DFT results

Formula; System; Theory; Remark; Zn 2p3/2 binding energy (referenced to the vacuum level of the adsorbate-free surface, calibrated to one measured line) [eV]
fluorinated w-ZnO(101̄0), 11.9 F nm⁻²; "surface Zn atom (bonded to O and 2 F, and to Cl of the adsorbate; 0.2 Å below the adsorbate-free surface's top heavy atom) beside intact adsorbed SiMe3Cl, θ = 0.75 nm⁻²"; PBEsol ΔSCF on r2SCAN+rVV10 geometries; "its lab check passed, but had no case like this; the surface is metastable, as it has a lower form; its calibration, in a metal, may not carry over; at best metastable, as a reacted form is lower; a bond of the surface opens"; 1028.45